HSE06 hybrid DFT predicts that a vacant O site with 2 N occupying 2 adjacent O sites, near the amorphous Al2O3/amorphous SiO2 interface (within non-crystalline Al2O3, 1.2 Å from interface no. 1) (remark: one site in one model; a metastable level; includes a wider rearrangement of the stack; an unsure charge correction; this method missed its lab check) has a transition level above valence band of amorphous Al2O3 (-3/-4) of 2.54 eV.

HSE06 hybrid DFT gives interstitial O near the Al2O3/Ge(001) interface (1.5 Å into the Ge from interface 2, the lower (001) face of Ge against Al2O3, bonded to 2 Ge at charge 0, bonded to 1 Al + 2 Ge at charge -2) (remark: one site in one model; one charge is only metastable; not converged with the cell's size; this method missed its lab check) a transition level above valence band of amorphous Al2O3 (0/-2) of 3.16 eV and a transition level below conduction band of amorphous Al2O3 (0/-2) of 2.28 eV.

HSE06 hybrid DFT gives an O-vacancy defect close to the Al2O3-on-InAs(001) interface (InAs termination: In) (4.5 Å into the amorphous Al2O3 from interface 2, the lower cation-terminated (001) face of InAs against Al2O3, at a site bonded to 3 Al) (remark: one site in one model; one charge is only metastable; includes a wider rearrangement of the stack; a nearby site is lower; a lower state of another sort isn't counted; a lower structure may be missing; this method missed its lab check) a transition level above valence band of amorphous Al2O3 (+2/0) of 3.62 eV and a transition level below conduction band of amorphous Al2O3 (+2/0) of 1.82 eV.

HSE06 hybrid DFT gives interstitial oxygen near the interface between amorphous Al2O3 and the underlying amorphous InGa3Zn2O8 (6.9 Å from interface 2 in a-InGa3Zn2O8, bonded to 2 O for q = +2 and to 1 Ga + 2 In for q = -2) (remark: one site in one model; a metastable level; includes a wider rearrangement of the stack; the defect moves or rebonds away from this site; not converged with the cell's size; its depth differs with its charge; this method missed its lab check) a transition level above valence band of amorphous Al2O3 (-1/-2) of 0.92 eV and a transition level below conduction band of amorphous Al2O3 (-1/-2) of 4.51 eV.